single-layer GaS stacked on polar single-layer Ga₂S₃ with the α-In₂Se₃ structure, 1×1 cell on a 1×1 polar layer, mismatch taken up by the polar layer, as its dipole flips from pointing away from GaS to pointing at it | rev-vdW-DF2 with spin-orbit coupling (remark: not checked against measurements) | change in the mean electrostatic potential at GaS's atoms relative to the polar layer's 1.367 V